## silicon ditelluride [I4̄2d, #122], carriers: electrons
PBEsol, with HSE06's band energies results
n-type density-of-states effective mass from HSE06 bands: 0.83 m0